At the DFT-r2SCAN level, the neutral vacancy (Vac_Fe) (14-fold site) in A15 elemental iron (Pm-3n, No. 223) (32-atom cell, chemical potentials of the pure elements) shows a formation energy of 1.87 eV.
According to DFT-PBEsol, an In dopant on a Ga site (In_Ga) (site 4 of 4) in Ga8P7As (Fmm2, No. 42) (1 in every 24 substituted) has a substitution energy of 0.52 eV.